DFT results

We ran HSE06 on VW2 (C2/m) and found that its density of states within about 0.2 eV of the Fermi level is 0.442 states/eV per atom.

We ran HISS on rhombohedral Zn2MgSr (R-3m) and found that its density of states within about 0.2 eV of the Fermi level is 0.414 states/eV per atom and its mean Fermi velocity is 6.538 10⁵ m/s.

When CuGaSe2 (P3m1) is calculated with optB88-vdW, the density of states within about 0.2 eV of the Fermi level is 0.195 states/eV per atom.

When hexagonal Ti3TaC2N2 (P-6m2) is calculated with SCAN, the density of states within about 0.2 eV of the Fermi level is 0.365 states/eV per atom.